Computed values

- Ca2 Cu1 Ni3 Sn4 (P-4m2), 119Sn Mössbauer effect: r²SCAN mean IS (vs. CaSnO3 or SnO2) 1.76 mm/s
- Ce1 O1 P1 Ru1 (P4/nmm): r²SCAN worst-axis ρ0λ 63.6 ×10⁻¹⁶ Ω m², spin polarisation of the current -61 %
- Ca2CuZn4Si3 (P-4m2): r²SCAN volume per atom 17.4 Å3/atom
- Sb2 Sc5 Si2 (Cmce): r²SCAN Sc 3d PDOS at EF (states/eV/Sc atom) 1.14, Si 3p PDOS at EF (states/eV/Si atom) 0.070, Sb 5s PDOS at EF (states/eV/Sb atom) 0.007, Sb 5p PDOS at EF (states/eV/Sb atom) 0.062
- Rb5US5 (C2/m): r2SCAN+rVV10 volume per atom 33.6 Å3/atom
- Ca3 Cu2 Mg4 (C2/m): r²SCAN NN Mg–Cu separation 2.66 Å, NN Ca–Cu separation 2.91 Å
- As1 Ba1 Rb1 S4 (P2_1/m): r2SCAN+rVV10 stiffness matrix element C46 -1.8 GPa
- Cl8 Li2 Pb1 Sn1 (P-1): r2SCAN+rVV10 m* of holes at 3° from the c-axis 1.2 mₑ, hole mass along an axis tilted 20° from [1−10] 4.7 mₑ, hole mass along an axis tilted 15° from [110] 7.8 mₑ
- Ca2 Pt1 Zn6 (P-3m1): r²SCAN bulk modulus B 75 GPa
- Al2 Fe3 V3 (R3m): r²SCAN interband threshold energy Eib 0.32 eV, fraction of incident sunlight absorbed by an opaque specimen 39 %, luminous transmittance T_lum for a 10 nm thin film 9 %, hyperbolic window width 0.00 eV, average interband ε₂ between 800 and 2500 nm 27
- Br6 K1 Pu1 Tl1 (P-31c): r2SCAN+U magnetic moment at the Pu site 4.04 μ_B, magnetic moment at the Br site -0.04 μ_B
- Al3 Au4 In1 La2 (P-4m2): r²SCAN average partial charge on lanthanum by Bader partitioning 1.63 e, average partial charge on gold by Bader partitioning -2.01 e, average partial charge on indium by Bader partitioning 0.29 e, average partial charge on aluminum by Bader partitioning 1.50 e
- Ba2 Pd7 (R-3m): r²SCAN formation enthalpy -0.46 eV atom⁻¹
- K1 N3 U1 Zn1 (P2_1/m): r²SCAN main component Vzz of the EFG tensor at K -4.42 ×10²¹ V/m², K-site field-gradient asymmetry parameter 0.03, modulus of the potassium nuclear quadrupole coupling e²Qq/h 6.44 MHz, highest NQR transition frequency for K 3.22 MHz, main component Vzz of the EFG tensor at Zn -10.0 ×10²¹ V/m², Zn-site field-gradient asymmetry parameter 0.47
- Ga1 Te3 Y4 (Cmmm): r2SCAN+rVV10 position of the reflectivity dip 420 nm, reflectance at the dip 26 %
- C9H11CdCl2NO6 (P-1): r2SCAN+rVV10 NN Cd–Cl separation 2.53 Å
- La2 Mn1 Rh3 Sn4 (P-4m2): r²SCAN net magnetic moment μ 0.00 μB per atom
- MnCl3 (C2/c): r2SCAN+U+rVV10 shifted to the HSE06 gap principal refractive index at 589 nm (37° from a) 1.89, refractive index (589 nm, 41° from c) 2.47, refractive index n along [010] at λ = 589 nm 2.65
- Sr(SH)Br (P63mc): r2SCAN+rVV10 electron density-of-states effective mass 1.3 mₑ, Nc at room temperature 3.9e+19 cm^-3, energy offset of the second conduction band from the first 0.87 eV, effective mass of holes 2.2 mₑ, density of states effective mass of holes 7.6 mₑ, valence-band effective DOS at room temperature 5.2e+20 cm^-3
- Cu1 O6 P2 (C2/c): r2SCAN+U number of 3d electrons per copper atom in filled states 9.1, mean energy of the filled copper 3d states measured from the valence band edge -3.25 eV, number of 3p electrons per phosphorus atom in filled states 1.1, mean energy of the filled phosphorus 3p states measured from the valence band edge -6.29 eV, number of 2p electrons per oxygen atom in filled states 5.0, mean energy of the filled oxygen 2p states measured from the valence band edge -3.57 eV
- Br6 Gd1 Pu1 (C2): r2SCAN+rVV10 volume per atom 36.0 Å3/atom
- Ag4 La1 Mg2 Y1 (R-3m): r²SCAN reflectivity (450 nm) 47 %, reflectivity (550 nm) 55 %, reflectivity (633 nm) 59 %, reflectivity (650 nm) 60 %
- Ge1 O4 Si1 (P3_121): GW (G0W0@r2SCAN) theoretical band-gap energy 8.19 eV
- Ag1 Ba2 Pd1 (P2_1/m): r²SCAN stiffness matrix element C46 0.2 GPa